crystal  space group  functional  ΔEf [eV/atom]
CsRbTlBi  Imm2  r²SCAN+rVV10  -0.41